Computed values

With ωB97M-V//r2SCAN+rVV10, we obtain for NH3 adsorbed on Si(111)-(1×1)-F with monolayer F termination of the top Si atoms (coverage 0.87 × 10¹⁴ cm⁻², molecular state) (remark: not checked against measurements; an idealized termination) an adsorption energy E_ads (negative = exothermic) of -0.42 eV.
Calculations on H2O adsorbed on α-cristobalite SiO2(101) with 4.9 F per nm² (coverage 0.61 × 10¹⁴ cm⁻², molecular state) with ωB97M-V//r2SCAN+rVV10 (remark: not checked against measurements) yield an adsorption energy E_ads (negative = exothermic) of -0.33 eV.
Calculations on SiMe4 adsorbed on β-Si3N4(0001) with 6.0 NH2 and 6.0 NH per nm² (coverage 0.67 × 10¹⁴ cm⁻², molecular state) with ωB97M-V//r2SCAN+rVV10 (remark: not checked against measurements) yield an adsorption energy E_ads (negative = exothermic) of -0.45 eV.
With ωB97M-V//r2SCAN+rVV10, we obtain for AlMe2Cl adsorbed on hydroxylated α-Al2O3(0001), with 15.3 bridging OH per nm² (coverage 0.73 per nm², intact) (remark: not checked against measurements; counts from the monomer, though the vapour can be largely dimers) an adsorption energy E_ads (negative = exothermic) of -2.01 eV.